Calculated properties

maricite-type AgMgVO$_{4}$, point defect N$_{O}$, site 8d at 0.11 0.55 0.68 by DFT-HSE06 -> donor level (0/+1) above E$_{v}$ 0.61 eV, donor level (0/+1) below E$_{c}$ 3.21 eV, acceptor level (-1/0) above E$_{v}$ 1.14 eV, acceptor level (-1/0) below E$_{c}$ 2.68 eV
Sr$_{2}$CaBN$_{3}$ [No. 123], point defect La$_{Sr}$ by DFT-HSE06 -> donor level (0/+1) above E$_{v}$ 1.70 eV, donor level (0/+1) below E$_{c}$ 0.00 eV
Ba$_{2}$SeS [No. 166], point defect Cl$_{S}$ by r2SCAN+rVV10 with HSE06 band edges (remark: further charges may be stable) -> donor level (0/+1) above E$_{v}$ 2.87 eV, donor level (0/+1) below E$_{c}$ 0.04 eV
RuC4O4 [Ibam], O vacancy, site 8j at 0.09 0.4 0 by r2SCAN+rVV10 with HSE06 band edges -> acceptor level (-1/0) above E$_{v}$ 1.08 eV, acceptor level (-1/0) below E$_{c}$ 2.03 eV, double acceptor level (-2/-1) above E$_{v}$ 1.69 eV, double acceptor level (-2/-1) below E$_{c}$ 1.42 eV